Calculated properties

- MnN (space group I4/m), (110) surface, 15.8 Å film: DFT-LDA (remark: doubtful: it includes the strain energy of another functional's geometry) surface energy 1.12 J/m2
- V3C2 (space group R-3c): DFT (PBEsol) frequency of the lowest Γ-point optical mode (negative values denote imaginary frequencies) 176.8 cm⁻¹
- hexagonal Y$_6$PdIn$_2$ (space group P$\bar{6}$2m), neutral In-site vacancy (V$_{In}$), 27-atom cell, from the pure elements: DFT (PBEsol) defect formation energy 2.22 eV
- cubic Rb$_2$SeCl$_6$ (space group Fm$\bar{3}$m): GW (G₀W₀@PBEsol) calculated largest E$_g$ near the Fermi energy 4.049 eV, calculated occupied-unoccupied gap 4.049 eV